Crystal	Space group	Case	Functional	Remark	Result
amorphous In-Ga-Zn oxide (In:Ga:Zn = 5:1:6)	-	Zn atom (with a share of the trapped electrons; neighbours O at 1.98, 2.00 and 2.00 Å; nearest metal Zn at 2.58 Å; 1.64 Å from the defect) at an O vacancy (charge 0; the missing O was bonded to 4 Zn; nearest metals Zn at 1.6 Å, Zn at 1.6 Å, Zn at 1.7 Å, Zn at 2.1 Å and Ga at 3.5 Å)	HSE06 ΔSCF on r2SCAN geometries	not checked against measurements; a learned potential made the glass	XPS chemical shift ΔE_b of the Zn 2p level relative to its mean in the defect-free film -0.03 eV
HfO2	Pca21, #29	F_O–Si_Hf complex, charge 0, spin 1/2, on the O site with 3 Hf at a mean 2.10 Å, about C1 symmetry, nucleus: Hf with 7 O at 2.02 to 2.26 Å, 3.39 Å from the atom with the most spin	PBEsol on HSE06 geometries	this charge is never the stable one; the electron may be partly the host's own; the isotropic part lacks core polarization	isotropic component of the ¹⁷⁷Hf hyperfine tensor 17.7 MHz; ¹⁷⁷Hf anisotropic hyperfine parameter b (A∥ = a + 2b) 1.07 MHz
bare TiN(100)	-	C atom (in C10H24N3W; bonded to N and 3 C; one of 2 alike) of the adsorbed product of the step W(NtBu)2(NMe2)2 → W(NtBu)2(NMe2)* + NMe2*, coverage 0.86 per nm²	r2SCAN on r2SCAN+rVV10 geometries	the product may have lower forms	Bader charge on C in the ground state 0.48 e; spread of the C 1s initial-state shifts across like atoms (highest minus lowest) 0.07 eV
the reaction Ru(cymene)(chd)* + O* → Ru(cyclo[C(CH(CH3)2)CHCHC(CH2)CHCH])(chd)* + OH* on Ru(0001) precovered with 5.0 O per nm²	-	1.59 nm² cell, chd: 1,3-cyclohexadiene, cymene: p-cymene	r2SCAN+rVV10//rev-vdW-DF2	the same calculation in rev-vdW-DF2 missed its lab check on clean surfaces' barriers	activation energy E_a (reference: reactants adsorbed separately) 1.35 eV
the gas-phase oxidative addition IrCl(CO)3 + SiH2Cl2 → IrH(SiHCl2)Cl(CO)3	-	-	ωB97M-V//ωB97X-D3(BJ)	-	Eckart tunneling correction factor for the highest transition state at 100 °C 1; Eckart tunneling correction factor for the highest transition state at 200 °C 1; Eckart tunneling correction factor for the highest transition state at 300 °C 1; Eckart tunneling correction factor for the highest transition state at 400 °C 1
OsAl	Pm-3m, #221	vacancy-assisted gold migration, on the Al sublattice, in a pair with one Al vacancy	PBEsol on r2SCAN geometries	not checked against measurements; a lower, disordered structure isn't counted; in the lowest pair an atom of Os has filled the Al vacancy and left its own site empty	vacancy–solute binding energy, positive for attraction 0.60 eV
Cl on O's site in amorphous In-Ga oxide (In:Ga = 1:1)	-	at an O site originally bonded to Ga at 1.83 Å, In at 2.09 Å, In at 2.10 Å	HSE06 (relaxed in HSE06)	a learned potential made the glass; not checked against measurements; one site in one model; includes a lasting rearrangement of the glass	ΔE_rxn of O vacancy filling (½Cl2 reference, charge +2 → +1, E_F = E_C, negative when favored) -1.89 eV
amorphous phase of GeO2	-	reaction Ge-O + HCl → Ge-Cl + H-O of one molecule with one Ge-O bond, a single 1.74 Å bond, picked for its low product energy, between the attacked Ge (bound to 4 O) and the leaving O (bound to 2 Ge, bond angle 136°)	r2SCAN on r2SCAN+rVV10 geometries	barely checked against measurements; a learned potential made the glass; probably about 0.2 eV too low, to judge by coupled cluster on molecules; the attacked bond doesn't fully break	E(TS) − E(free molecule) − E(empty glass) 0.45 eV; reaction barrier measured from the molecule's most stable state beside the bond 0.70 eV
gas-phase silylation Ir(EtCp)(CO)2 + SiH4 → Ir(SiH3)(CO)2 + EtCpH	-	EtCpH: 1-ethylcyclopentadiene	PBE0-D3(BJ)//ωB97X-D3(BJ)	not checked against measurements	H(products) − H(reactants) at 298 K 142.9 kJ mol⁻¹
zinc-blende ZnS	F-43m, #216	Ag_Zn–H_i complex, most stable geometry for each charge state	HSE06 hybrid DFT	not checked against measurements	ΔV_rel (q = +1, E_F = E_V) 17.8 Å³; ΔV_rel (q = +1, E_F = E_C) 28.0 Å³; (dE_f/dε_∥)_min over orientations, (001) biaxial strain, tension positive, q = +1, E_F = E_VBM -98 meV/%; (dE_f/dε_∥)_max over orientations, (001) biaxial strain, tension positive, q = +1, E_F = E_VBM -54 meV/%; rate of change of the formation energy with uniaxial-stress tensile strain along [110], q = +1, Fermi energy at the valence band edge, lowest value over orientations -65 meV/%; max. dE_f/dε over orientations (uniaxial stress ∥ [110], tensile ε > 0, q = +1, E_F = E_VBM) -8 meV/%
non-crystalline Ga-Zn oxide of metal composition Ga:Zn = 2:1	-	O atom (bonded to 1 Ga and 2 Zn; 2.83 Å from the defect) at an O vacancy with one H 2.2 Å away (charge -1; as H on metal; the missing O was bonded to 2 Ga and 1 Zn; the metals nearest to the vacant site are Ga at 1.2 Å, Zn at 1.9 Å, Ga at 2.4 Å, Ga at 2.7 Å and Zn at 3.1 Å)	r2SCAN meta-GGA	such values missed their lab check; a learned potential made the glass; metals trap two of the electrons	¹⁷O quadrupole coupling constant (C_Q) 5.55 MHz; asymmetry η_Q of the quadrupole coupling tensor 0.20
a-InGaZnO (In:Ga:Zn = 1:2:1)	-	O atom (bonded to 2 In, 1 Ga and 1 Zn; to 2 In and 1 Ga without the defect; 3.53 Å from the defect) at interstitial H (charge -1; as a hydroxyl; nearest metals In at 2.7 Å, In at 2.9 Å, Ga at 3.1 Å, Ga at 3.2 Å and In at 3.2 Å)	HSE06 on r2SCAN geometries	such values missed their lab check; a learned potential made the glass; metals trap two of the electrons, and in HSE06 such forms are almost never as stable as charge +1; includes a lasting rearrangement of the glass	¹⁷O quadrupole coupling constant (C_Q) -3.89 MHz
CH2C(CH2)NC(CH2)N adsorbed on Ni/Si-terminated NiSi(010) (axes b < a < c)	-	-	rev-vdW-DF2	the surface itself rearranges	net atoms-in-molecules (AIM) charge of the adsorbate -2.73 e; ΔΦ upon adsorption (1 adsorbate per 1.16 nm²) -0.65 eV; harmonic ν_max of the adsorbate 3121 cm-1
NiAl	Pm-3m, #221	randomly distributed substitutional Pd on Ni sites, concentration 12% on the nickel sublattice, 6.1 per 100 sites overall	r2SCAN on PBEsol geometries	-	estimated relative weight of Ni states in the Fermi-level PDOS 83 %; estimated relative weight of Al states in the Fermi-level PDOS 9 %; estimated relative weight of Pd states in the Fermi-level PDOS 8 %
amorphous HfO2 sandwiched between two Pt(111) electrodes	-	Hf atom (bonded to 5 O at 2.03 to 2.12 Å and 2 Pt at 2.95 to 3.15 Å; 4.2 Å from the defect's centre; 2.7 Å into the amorphous HfO2 from the electrode's outer plane) at H on O's site (1.9 Å into the amorphous HfO2 from the electrode's outer plane) in a stack	r2SCAN ΔSCF	atoms' shifts narrowly missed their lab check; one small model of the interface; the stack has a lower, rebuilt form; includes a wider rearrangement of the stack; atoms move off their sites; the oxide's binding energies are probably too high	shift in Hf 4f core-electron binding energy (CEBE) on going from HfF4 gas (vacuum-level zero) to the solid (Fermi-level zero) -9.64 eV
Mo((CH3)3CN)2Cl2* → Mo((CH3)3CN)2Cl* + Cl* on Mo(110) with 11.4 H nm⁻² preadsorbed	-	lateral cell area: 1.75 nm²	harmonic transition-state theory on optB88-vdW//rev-vdW-DF2	the same calculation in rev-vdW-DF2 missed its lab check on clean surfaces' barriers; the barrier may be too high, as the path starts above the reactants' lowest state; may be too fast, as any rise to the separated fragments isn't counted	log₁₀ of the forward rate constant k_f (s⁻¹) at 200 °C 6.9; log₁₀ of the forward rate constant k_f (s⁻¹) at 300 °C 7.9; log₁₀ of the forward rate constant k_f (s⁻¹) at 400 °C 8.6; log10(reaction probability per collision from the gas) at 300 °C, site blocking by the layer ignored 0.0
near-interface Ga dangling bond with three N back-bonds at HfO2/GaN(0001)	-	0.7 Å into the GaN from interface 1, the Ga face, (0001), of GaN against HfO2, total charge 0, reaction: Ga-H + HF → Ga-F + H2	HSE06 + transition-state theory with a kT/h prefactor	one path at one site in one model; not checked against measurements	base-10 logarithm of the zero-point-corrected forward rate in s⁻¹ at 125 °C 4.9; base-10 logarithm of the zero-point-corrected forward rate in s⁻¹ at 400 °C 8.4; log10 of the reverse-reaction rate per second with zero-point vibrational energy correction, 125 °C -1.4; log10 of the reverse-reaction rate per second with zero-point vibrational energy correction, 400 °C 4.7
bixbyite In2O3	Ia-3, #206	Br_O, total spin moment of 0 μB in the +3 charge state and 1 μB in the +2 charge state	r2SCAN meta-GGA	one charge would lose its carrier to a band; such values missed their lab check	effective vibrational quantum ħΩ at charge +3 along the generalized coordinate Q between charge states +3 and +2 27 meV; Franck–Condon shift d_FC in charge state +2, from the geometry of charge state +3 1.80 eV; Huang-Rhys parameter for charge state +2, from the relaxed geometry of charge state +3 100; effective vibrational quantum ħΩ at charge +2 along the generalized coordinate Q between charge states +3 and +2 16 meV
Pca2₁ ZrO2 with Al on 6.25% and Ta on 6.25% of the cation sites	-	epitaxially strained to the (001) plane of the polar phase at 0% biaxial strain, in its own lowest-energy orientation, single Zr28Al2Ta2O64 SQS	r2SCAN+rVV10	-	average effective coordination number of O 3.3; mean bond distance of O to its bonded neighbours 2.115 Å
monoclinic ZrO2	-	Ni_Zr, charge 0, spin 1, about C1 symmetry, nucleus: O with 3 Zr at 2.03 to 2.18 Å, 4.52 Å from the atom with the most spin	DD-PBE0 on HSE06 geometries	a lower, rearranged state exists	isotropic ¹⁷O HFCC -2.43 MHz; uniaxial hyperfine constant b of the oxygen-17 nucleus (A∥ = a + 2b) -2.78 MHz; ¹⁷O NQCC -1.00 MHz; net spin within the atom's Voronoi cell 0.030 electrons
one N atom replacing one O atom in amorphous Ga-Zn oxide (Ga:Zn atomic ratio 1:1)	-	in place of an O atom that had two Ga neighbors at 1.85 and 1.89 Å and one Zn neighbor at 1.97 Å	HSE06 (relaxed in HSE06)	a learned potential made the glass; not checked against measurements, and a related check on crystals missed; one site in one model	(0/1+) thermodynamic transition level below the conduction band edge 1.72 eV; (0/1+) thermodynamic transition level above the valence band edge 1.14 eV
OH-saturated 4H-SiC(0001) surface, one OH per top Si	-	reaction O-H* + InMe3 → O-InMe2* + CH4 (first ligand exchange), lateral cell size 0.98 nm²	r2SCAN+rVV10	on the hexagonally stacked one of this polytype's two terraces	E_HOMO (slab, vs. vacuum, before reaction) -5.79 eV; vacuum-referenced LUMO level of the slab prior to the reaction -3.01 eV; outward dipole change Δμ per cell (TS − initial surface) -0.07 e Å
non-crystalline Ga-Zn oxide of metal composition Ga:Zn = 1:5	-	Zn atom (bonded to 4 O; 3.12 Å from the defect) at an O vacancy (charge 0; the missing O was bonded to 2 Ga and 1 Zn; nearest metals Ga at 1.3 Å, Ga at 1.5 Å, Zn at 2.6 Å, Zn at 3.1 Å and Zn at 3.1 Å)	LAK on r2SCAN geometries	such values missed their lab check; a learned potential made the glass	electric quadrupole interaction constant C_Q(⁶⁷Zn) -19.8 MHz
non-crystalline In-Ga oxide of metal composition In:Ga = 1:2	-	O atom (bonded to 3 Ga; 2.60 Å from the defect) at an O vacancy holding two H (charge +2; as one H on metal and a hydroxyl; the missing O was bonded to 2 In and 1 Ga; nearest metals Ga at 1.9 Å, In at 2.3 Å, In at 2.4 Å, In at 3.4 Å and Ga at 3.5 Å)	r2SCAN meta-GGA	such values missed their lab check; a learned potential made the glass; includes a lasting rearrangement of the glass	¹⁷O quadrupole coupling constant (C_Q) 4.74 MHz; asymmetry η_Q of the quadrupole coupling tensor 0.31